compound  case  method  remark  binding energy to the surface (negative if bound) [eV]
SiH₂Cl₂ adsorbed on α-cristobalite SiO₂(101) with a mixed termination of 2.4 trimethylsiloxy and 2.4 OH nm⁻²  undissociated, 0.61 molecules/nm²  RPBE-D3//r2SCAN+rVV10  not checked against measurements; distant slab atoms move, so it may depend on the cell's size; one of several forms of this termination  -0.35